First-principles data

compound; system; method; remark; result
CH₃OH* → CH₃* + OH* on Ru(0001); -; optB88-vdW//rev-vdW-DF2; the same calculation in rev-vdW-DF2 missed its lab check; "activation barrier from the adsorbed reactant 1.67 eV; energy of the transition state relative to the gas-phase reactant 0.88 eV"
Ti(CH₃)(NH₂)Cl₃* → Ti(CH₃)Cl₃* + NH₂* on N/Ti-terminated TiN(100); -; RPBE//rev-vdW-DF2; -; activation barrier from the adsorbed reactant 1.18 eV
elementary step SiH₄* → SiH₃* + H* on CoSi(100) (Co/Si termination, Cl precoverage 8.5 nm⁻²); 1.17 nm² surface supercell; rev-vdW-DF2; "this method missed its lab check on clean surfaces' barriers; the surface itself rearranges"; "activation barrier from the adsorbed reactant 0.84 eV; reverse activation barrier from the separately adsorbed products 0.69 eV; energy of the transition state relative to the gas-phase reactant 0.64 eV"
CH₃CCHC* → CH₂CCHC* + H* on Rh(111); -; r²SCAN+rVV10//rev-vdW-DF2; "the same calculation in rev-vdW-DF2 missed its lab check; the slab's lower magnetic state isn't used"; activation barrier from the adsorbed reactant 0.40 eV
decomposition of adsorbed Al(CH₃CH(CH₂)CH₃)3I to adsorbed Al(CH₃CH(CH₂)CH₃)3 and an adsorbed I atom on the Al-terminated (001) surface of θ-CuAl₂; -; r²SCAN+rVV10//rev-vdW-DF2; the same calculation in rev-vdW-DF2 missed its lab check; activation barrier from the adsorbed reactant 0.50 eV
elementary step SiFI* + * → SiI* + F* on tetragonal WSi₂(112) with Si termination; -; rev-vdW-DF2; this method missed its lab check; activation barrier from the adsorbed reactant 0.72 eV
dissociation of adsorbed CNH into adsorbed CN and H on Mo/Si-terminated tetragonal MoSi₂(110); -; rev-vdW-DF2; this method missed its lab check; activation barrier from the adsorbed reactant 1.18 eV
the reaction Mo(cyclo[CCHCHCHCH])(CO)2(NO)* → Mo(CO)2(NO)* + cyclo[CCHCHCHCH]* on Mo(110); -; optB88-vdW//rev-vdW-DF2; "the same calculation in rev-vdW-DF2 missed its lab check; a ligand is bound by another atom than usual; the barrier may be far too high, as the path may not begin at the reactant's lowest pose; DFT didn't follow the whole path"; activation barrier from the adsorbed reactant 2.66 eV
dissociation of adsorbed CH₃I into adsorbed CH₃ and adsorbed I on the Ru/Si-terminated (110) surface of CsCl-type RuSi; -; optB88-vdW//rev-vdW-DF2; the same calculation in rev-vdW-DF2 missed its lab check; "activation barrier from the adsorbed reactant 0.87 eV; energy of the transition state relative to the gas-phase reactant 0.03 eV"
dissociation of adsorbed CH₄ into adsorbed CH₃ and H on I-precovered Ir(111) (5.8 I atoms per nm²); 1.03 nm² surface supercell; RPBE//rev-vdW-DF2; the reactant is unbound in this method, so this means little; activation barrier from the adsorbed reactant 1.32 eV
Si₃H₈* → SiH₃SiH₂SiH₂* + H* on Si-terminated TiSi(210) (b < c < a); -; optB88-vdW//rev-vdW-DF2; "the same calculation in rev-vdW-DF2 missed its lab check; an adsorbate has partly split; it probably has a faster way to split"; activation barrier from the adsorbed reactant 0.28 eV
the reaction Ta((CH3)3CN)(N(CH3)2)3* → Ta((CH3)3CN)(CH3NCH2)(N(CH3)2)2* + H* on N-terminated ε-TaN(10-11); -; r²SCAN+rVV10//rev-vdW-DF2; the same calculation in rev-vdW-DF2 missed its lab check; "activation barrier from the adsorbed reactant 0.27 eV; energy of the transition state relative to the gas-phase reactant -4.33 eV"